First-principles data

## Cd3Zn2SeTe4 (Imm2), (100) surface, 8.8 Å film
HISS results
calculated lowest direct bandgap: 2.530 eV

## ZnHg$_{4}$Se$_{2}$Te$_{3}$ (Imm2), (100)-oriented surface, 6.6 Å thick film
r2SCAN results
CBM depth below vacuum: 4.29 eV